First-principles data

Formula, Case, Method, Remark, "Electron affinity (from the bulk band edge, mean of both faces) [eV]"
free-standing (001)-cut membrane of rutile-structured TiO₂ (P42/mnm) comprising 10 cationic layers, "2×2 cell (84 Å²), 2 O on each side, each exchanged for 2 Cl", one-shot HSE06 on r²SCAN+rVV10 orbitals and geometries, not checked against measurements; one-shot gaps come out too wide in this compound; the k-mesh can miss a band edge, 4.99